Mg3Y (space group Pm-3m, cubic) was studied in rMS-RPBEl, where its DOS near EF (about ±0.2 eV) equals 0.827 states/eV per atom and its mean carrier speed at the Fermi energy equals 4.908 10⁵ m/s.
PtCu3 (space group P63/mmc) was studied in PBEsol, where its DOS near EF (about ±0.2 eV) equals 0.373 states/eV per atom, its Hill-averaged shear modulus GH equals 55.66 GPa, its E_Hill equals 152.4 GPa, its energy per atom referenced to the Pm-3m structure equals 22.53 meV/atom, its Voigt-Reuss-Hill Poisson ratio ν_VRH equals 0.369 and its speed of sound (longitudinal, polycrystalline) equals 4.547 km/s.
Within vdW-DF-C09, Sc4PdNi2Cu (space group R-3m, rhombohedral) (biaxial ε∥ = +1%, (10-10) plane) is found to have a DOS near EF (about ±0.2 eV) of 0.664 states/eV per atom, a strain energy Es of 1.895 meV/atom and a mean in-plane stress σ∥ (positive = tensile) of 1.948 GPa.
BaLaAuO4 (space group I4mm, tetragonal) (fixed BaLaCuO4 cell) was studied in OFR2, where its DOS near EF (about ±0.2 eV) equals 0.310 states/eV per atom.
Within HSE06, BaCu3 (space group R-3m, rhombohedral) (fixed BaPt3 cell) is found to have a DOS near EF (about ±0.2 eV) of 0.341 states/eV per atom.
Within PBEsol+SOC, Ca3Al4Sn2 (space group P-62m, hexagonal) (remark: doubtful) is found to have a DOS near EF (about ±0.2 eV) of 0.327 states/eV per atom.
LaEr2In (space group P4/mmm, tetragonal) was studied in r²SCAN+SOC (remark: doubtful), where its DOS near EF (about ±0.2 eV) equals 2.172 states/eV per atom.
HfNbPd (space group P4/nmm, tetragonal) (fixed HfNbAg cell) was studied in r²SCAN, where its DOS near EF (about ±0.2 eV) equals 0.807 states/eV per atom, its c-axis unscreened plasma energy equals 4.029 eV, its ρ0λ averaged over transport directions equals 11.88 10⁻¹⁶ Ω m², its in-plane ρ0 × λ (⊥ c) equals 11.11 10⁻¹⁶ Ω m² and its ρ × λ parallel to the c axis equals 13.82 10⁻¹⁶ Ω m².
Within HSE06, Cu4Si (space group I4/m) (+2.25% uniaxial strain along [001]) is found to have a DOS near EF (about ±0.2 eV) of 0.198 states/eV per atom, a strain energy Es of 2.297 meV/atom and a longitudinal stress in uniaxial tension (+) or compression (−) of 2.578 GPa.
RuAg (space group Pmma, orthorhombic) was studied in HSE06, where its DOS near EF (about ±0.2 eV) equals 0.450 states/eV per atom and its mean carrier speed at the Fermi energy equals 5.508 10⁵ m/s.
Within LDA, L12 MnNi3 (space group Pm-3m) (+1.6% biaxial strain in the (001) plane, other dimensions held) is found to have a DOS near EF (about ±0.2 eV) of 1.326 states/eV per atom, a mean carrier speed at the Fermi energy of 2.127 10⁵ m/s, a spin polarisation in the vicinity of the Fermi level of 14.34 % and a highest spin moment of any atom of 2.989 Bohr magnetons. When unstrained MnNi3 (Cu3Au type, ordered, Pm-3m) is measured, the ordered moment is 3.18 μB (for Mn, 298 K, neutron diffraction).
Within r²SCAN+rVV10, Zr2AgGa (space group P4/mmm, tetragonal) is found to have a DOS near EF (about ±0.2 eV) of 0.837 states/eV per atom and a mean carrier speed at the Fermi energy of 3.902 10⁵ m/s.